Computed values

bare tetragonal SrTiO3(001), TiO2-ended, ordered monolayer of the thiol C10H5F17S (R-SH → RS* + H*, R = 1H,1H,2H,2H-perfluorodecyl, H* on a surface anion), molecular coverage 3.3 nm⁻², 1 per periodic cell by BEEF-vdW on rev-vdW-DF2 geometries (remark: not checked against measurements) → reaction energy per molecule (from the uncoated surface and the gas, negative if favourable) -1.63 eV
(2×1)-reconstructed Si(100) surface with each dimer atom capped by one H, surface Si atom (bonded to 3 Si, and to C of the adsorbate; level with the adsorbate-free surface's top heavy atom) beside the adsorbed product of the step Si-H* + CoCp2 → Si-C5H5* + CoH(C5H5), adsorption density 0.85 nm⁻² by r2SCAN on r2SCAN+rVV10 geometries (remark: the product may have lower forms) → Bader charge of Si (ground state) 0.69 e, Bader charge of Si (with the core hole, counting its charge) -0.74 e
cleavage of the Mo–O bond by H₂SO₄ in water for the MoO₂(OH)-OMoO₂OH cluster model of MoO₃, extra explicit H2O: 3, etchant: 1 mol/L, preassociated, pathway: metal binds incoming ligand first by ωB97M-V/C-PCM//B3LYP-D4 (remark: this method missed its lab check; includes the metal's uptake of water; the metal may hold too few waters; forms with a further bridge, which can be much lower, were left out) → Gibbs energy of the product complex relative to the separated reactants (25 °C) -12.9 kJ/mol
(2×1)-reconstructed Si₀.₅Ge₀.₅(100) surface with each dimer atom terminated by one hydrogen atom, etch step (*GeH)(*Si)2SiH + F2(g) → (*Si)2SiHF + *GeHF (F2 breaking the Si-Ge dimer bond), Si site with initial bond lengths Si–H 1.49 Å, Si–Si 2.35 and 2.36 Å, Si–Ge 2.46 Å, cleavage of the 2.46 Å bond, 1.22 nm² surface cell by r2SCAN+rVV10 (remark: one random arrangement of the alloy) → zero-point correction to the reaction energy (from the separated reactants to the product) 0.08 eV
alpha-Bi₂Se₃, fluorine interstitial by HSE06 hybrid DFT (remark: a lower state may be missing; spin-orbit coupling matters here, and is left out; this method missed its lab check) → transition level above valence band (+1/-1) 0.38 eV, transition level below conduction band (+1/-1) 0.46 eV
amorphous Ga-Zn oxide (Ga:Zn = 2:1), O atom (bonded to 2 Ga and 1 Zn; 3.01 Å from the defect) at interstitial H (charge -1; as H on metal; nearest metals Ga at 1.6 Å, Ga at 2.5 Å, Zn at 2.6 Å, Ga at 2.9 Å and Ga at 3.1 Å) by HSE06 on r2SCAN geometries (remark: such values missed their lab check; a learned potential made the glass; usually not the lowest form at this charge) → quadrupole coupling C_Q of ¹⁷O 5.47 MHz
short-circuited Ru(0001)/Hf₀.₅Zr₀.₅O₂(111)/Ru(0001) capacitor with a polar Pca2_1 film, 6 cation planes thick, ordered alloy, hcp Ru strained to fit the film, abrupt single-domain model, polarization counted from cubic fluorite, with Pt in place of the metal of the electrode's first plane at its top interface, polarized away from the top interface, at the interface that the polarization points away from by r2SCAN+rVV10 (remark: not checked against measurements) → areal density of contacts from the film's Zr to the electrode's Pt 8.8 per nm², shortest length of contacts from the film's Zr to the electrode's Pt 3.22 Å, mean length of contacts from the film's Zr to the electrode's Pt 3.43 Å
amorphous In-Ga-Zn oxide (In:Ga:Zn = 2:3:1), Ga atom (bonded to 4 O; 2.74 Å from the defect) at an O vacancy (charge +2; the missing O was bonded to 4 In; nearest metals In at 2.2 Å, In at 2.4 Å, In at 2.6 Å, Ga at 2.7 Å and In at 2.8 Å) by HSE06 on r2SCAN geometries (remark: such values missed their lab check; a learned potential made the glass) → quadrupole coupling C_Q of ⁷¹Ga 19.5 MHz
a-SiO₂ (4.1 OH/nm²), band of the Mo-Cl stretch of Cl bonded to Mo (mixed with the Mo-O stretch of OH bonded to Mo and Si; 2 modes per cell) at the reacting site before the step O-H* + O-MoCl4* → (O)2MoCl3* + HCl (earlier: MoCl5 binds at O-H and loses Cl as HCl), A_cell = 1.5 nm² by rev-vdW-DF2 (remark: not checked against measurements; one small patch, and a learned potential made the glass; less sure, as it couples to atoms that were held) → infrared intensity (per cell, field normal to the surface) 68 km/mol
amorphous TiSi2O6, one Ne atom by PBE0-D3(BJ) on r2SCAN+rVV10 geometries (remark: not checked against measurements; a learned potential made the glass) → barrier to permeation (highest point of the easiest path through the glass, relative to the free gas, median over 5 cells) 0.49 eV
amorphous multicomponent oxide with In, Ga and Zn cations in a mole ratio of 2:1:3, In atom (with a share of the trapped electrons; neighbours O at 2.16, 2.26, 2.33, 2.40 and 2.42 Å; nearest metal Zn at 2.77 Å; 3.04 Å from the defect) at interstitial H (charge -1; as a hydroxyl; nearest metals Zn at 2.2 Å, In at 2.4 Å, In at 2.6 Å, Zn at 2.7 Å and Zn at 2.8 Å) by r2SCAN meta-GGA (remark: not checked against measurements; a learned potential made the glass; it may ionize in a larger cell; metals trap two of the electrons, and in HSE06 such forms are almost never as stable as charge +1; without the cell's charged background, about 0.2 eV higher per unit of positive charge; with the core hole its sign may differ) → initial-state In 1s binding-energy shift (relative to its element's mean in the defect-free film) -0.13 eV, initial-state In 1s binding-energy shift (relative to the same atom without the defect) 0.05 eV
atomic P on the TiN(100) surface, 1.4 P/nm², most stable site by rev-vdW-DF2 (remark: this method missed its lab check on pure metals) → adsorption energy (P taken from gaseous PH3 minus 3/2 H2, negative if exothermic) -0.24 eV
(010) β-Ga₂O₃ hydroxylated to 5.8 bridging and 5.8 terminal OH/nm², adsorbed product of the step OH* + H2O2 → OOH* + H2O, adsorption density 0.73 nm⁻² by r2SCAN on r2SCAN+rVV10 geometries (remark: the product may have lower forms) → shift of the vacuum level by the adsorbate (relative to the adsorbate-free surface) 0.02 eV
Cu substituting for Si at the coincidence interface of B20 CoSi(001) with Ti-terminated TiN(111), one solute atom per 1.15 nm², matched at 6:15 surface cells, rotated by 0°, TiN strained by 1.5% and -2.4% by DFT (PBEsol) (remark: the same calculation in r2SCAN missed its lab check; an idealized interface, with no sites tried inside the TiN; the interface was relaxed in a higher electronic state; the conductor would break within itself first) → Rice-Wang change in the work of separation per solute atom (negative if embrittling) (solute on the CoSi fracture surface) 0.57 eV
a-GaZnO (Ga:Zn = 5:1), Ga atom (bonded to 4 O; 3.68 Å from the defect) at an O vacancy (charge 0; the missing O was bonded to 3 Ga; nearest metals Ga at 1.5 Å, Ga at 1.7 Å, Ga at 2.4 Å, Ga at 3.1 Å and Ga at 3.4 Å) by r2SCAN meta-GGA (remark: not checked against measurements; a learned potential made the glass; with the core hole its sign may differ) → initial-state Ga 1s binding-energy shift (relative to its element's mean in the defect-free film) 0.37 eV, initial-state Ga 1s binding-energy shift (relative to the same atom without the defect) 0.14 eV
bare rutile TiO₂(110), ordered monolayer of the amine C12H27N (R-NH2 → RNH2*, R = dodecyl) by optB88-vdW on rev-vdW-DF2 geometries (remark: this kind of calculation missed its lab check; sensitive to the slab's thickness; at one density or more, not every molecule is bonded to the surface) → packing density with the lowest energy per molecule (out of 2.61, 3.49 and 5.23) 2.61 molecules/nm²
Nb2N (P-31m), Sb migration by the vacancy mechanism, on Nb's site, paired with a vacancy of Nb by optB86b-vdW on r2SCAN geometries (remark: not checked against measurements; activation energies built on it missed their lab check) → migration barrier (within the (001) plane) 3.99 eV, upper bound on the migration barrier (in all three dimensions) 4.30 eV, top of the highest hop in which the guest moves (above the lowest guest-vacancy pair) 4.02 eV
the reaction Si2Cl6* → 2 SiCl3* on Si-terminated C54-TiSi2(111) precovered with 3.7 CH3CH(CH3)O per nm², 1.36 nm² cell by r2SCAN+rVV10//rev-vdW-DF2 (remark: the same calculation in rev-vdW-DF2 missed its lab check on clean surfaces' barriers; the surface itself rearranges; the barrier may be too high, as the path starts above the reactants' lowest state; the layer rearranges into a higher form than its reference, and a lower one may exist; only an estimate, as no saddle converged) → activation barrier from the adsorbed reactant 2.05 eV
manganese cluster containing 2 atoms, supported on titanium(0001), lowest-lying isomer found, unreacted with the support by RPBE (remark: the same calculation in r2SCAN+rVV10 missed its lab check; the slab's magnetism may be an artefact; its magnetic state differs between methods) → binding energy per atom against isolated adatoms (positive if bound) 0.10 eV, energy to detach one atom as an isolated adatom 0.19 eV, binding energy per atom against free atoms (positive if bound) 2.89 eV
clean MgO(100), O atom (bonded to C, and to Mg of the surface; one of 2 alike) of intact adsorbed CoCp(CO)2, adsorption density 0.71 nm⁻² by HSE06 ΔSCF on r2SCAN+rVV10 geometries (remark: not checked against measurements; less sure, as electrons probably drifted into a level that the hole pulls down) → core-level O 1s binding-energy shift (relative to O bonded to C in gaseous CoCp(CO)2) -0.35 eV
TiAlN₂ (I4₁/amd), bromine trapped by the titanium vacancy, Br surrounded by 6 N, 3 Ti and 1 Al, one Al atom leaving its own site for an Ti site by r2SCAN+rVV10 on rescaled r2SCAN geometries (remark: not checked against measurements; the small cell strains the interstitial, raising its energy; the lone vacancy reconstructs, with one Al atom moved from its own site to a site of Ti) → binding energy of interstitial Br to the vacancy (positive if they attract, without zero-point energy) 2.34 eV, binding energy of interstitial Br to the vacancy (positive if they attract, with zero-point energy from r2SCAN) 2.34 eV
SiC (P6₃mc), Nb_Si at the Si core of the basal-plane 30° Shockley partial dislocation, 4H polytype, Burgers vector 1/3⟨1-100⟩, line along ⟨11-20⟩, glide plane (0001), core structure: glide set, with its core atoms paired along the line, one defect per 12.3 Å of line by r2SCAN meta-GGA (remark: not checked against measurements) → transition level above the bulk valence band (+1/0, at the core) 1.42 eV, transition level above the bulk valence band (+1/0, in the bulk) 1.78 eV, transition level above the bulk valence band (0/-1, in the bulk) 2.43 eV
an O vacancy near the interface of orthorhombic Hf0.5Zr0.5O2(100) on amorphous Al2O3, 1.3 Å into the amorphous Al2O3 from interface 1, at a site bonded to 3 Al by TASK (remark: one site in one model; includes a wider rearrangement of the stack; not converged with the cell's size; a lower structure may be missing; the same calculation in HSE06 missed its lab check) → effective correlation energy U (charge +1) -0.06 eV
vertically stacked bilayer of PtSSe over GaS (PtSSe ordered S-Pt-Se from below) in AbbA CaB stacking, stacking listed bottom to top, anions in uppercase, layers strained to a common in-plane lattice constant by r2SCAN+rVV10 (remark: not checked against measurements) → valence band maximum relative to the vacuum above (at 0.23 of the way from Γ to K) -5.463 eV, share of the valence band maximum on layer 1 from the bottom 49 %, share of the valence band maximum on layer 2 from the bottom 51 %, conduction band minimum relative to the vacuum above (at 0.75 of the way from Γ to K) -4.153 eV, share of the conduction band minimum on layer 1 from the bottom 1 %, share of the conduction band minimum on layer 2 from the bottom 99 %